amorphous SiO2 with 4.1 OH per nm², band of the umbrella of CH3 bonded to C (one mode per cell) at the reacting site after the step (O)2Hf(NEtMe)2* + H2O → (O)2Hf(NEtMe)(OH)* + HNEtMe (earlier: Hf(NEtMe)4 binds at O-H and loses NEtMe as HNEtMe, then the grafted group loses NEtMe as HNEtMe to another O-H), 1.5 nm² cell; DFT (PBEsol) (remark: such values missed their lab check in r2SCAN+rVV10; one small patch, and a learned potential made the glass; the product may have lower forms); harmonic wavenumber: 1331 cm-1